First-principles data

- AgAl4 (space group R-3m): r2SCAN meta-GGA bulk modulus 98 GPa
- SrRh6B4 (space group P6/mmm): r2SCAN meta-GGA cell volume per atom 14.1 Å³/atom
- Cs$_3$GeTe$_3$ (space group C2/c): r2SCAN meta-GGA E$_{form}$ -1.01 eV per atom
- Ti$_4$Al$_2$ON (space group P$\bar{3}$m1): r2SCAN meta-GGA crystal density 4.41 g/cm³, decomposition energy (negative if stable) 38 meV per atom, E$_{coh}$ 5.63 eV per atom, N(E$_F$) 0.61 per eV per atom
- (110)-oriented La$_3$ZrPd$_{12}$ surface (space group Im$\bar{3}$m): r2SCAN meta-GGA E$_{surf}$ 1.54 J/m²
- Mg$_2$ZnTe$_3$ (space group Imm2): r²SCAN+rVV10 crystal density 4.35 g/cm³, decomposition energy (negative if stable) 15 meV per atom, E$_{coh}$ 2.99 eV per atom
- La$_2$GaGe$_2$ (space group C2/m): r2SCAN meta-GGA phonon-limited resistivity at 300 K along the most conductive direction (r2SCAN, with any spin-orbit correction) 65.63 micro-ohm cm
- Ba$_2$SrTi$_2$O$_7$ (space group I4/mmm): HSE06 hybrid DFT E$_{form}$ -3.16 eV per atom
- MgCd$_2$Te$_3$ (space group Cc): r2SCAN meta-GGA electron-phonon coupling strength calculated with r2SCAN at a hole concentration of 0.1 per atom 0.33, r2SCAN logarithmically averaged phonon energy ħω_log at a doping of 0.1 holes per atom 5.4 meV, superconducting critical temperature T$_c$ at a hole doping of 0.1 per atom (anisotropic theory, r2SCAN) 0.0 K, superconducting T$_c$ at 0.1 holes/atom (r2SCAN) 0.0 K
- Nd$_4$Zn$_3$Ga (space group R$\bar{3}$m): r2SCAN meta-GGA cell volume per atom 24.9 Å³/atom
- (02$\bar{1}$)-oriented Sc$_4$Hf$_3$O$_{12}$ surface (space group P$\bar{1}$): r2SCAN meta-GGA E$_{surf}$ 1.21 J/m²
- Ti4WIr3 (space group I4/mmm), (114) surface: r2SCAN meta-GGA electron work function 4.62 eV